Computed values

[HSE06 on r²SCAN geometries] low-density a-InGaZnO4 (ρ = 5.24 g/cm³), Zn atom (bonded to 4 O; 3.32 Å from the defect) at an O vacancy (charge +2; the missing O was bonded to 1 Ga and 2 Zn; nearest metals Zn at 2.1 Å, Zn at 3.1 Å, Zn at 3.3 Å, Zn at 3.4 Å and In at 3.4 Å) (remark: such values missed their lab check; a learned potential made the glass; includes a lasting rearrangement of the glass; the sign means little, as η is near 1): ⁶⁷Zn quadrupole coupling C_Q (eQV_zz/h) = -23.2 MHz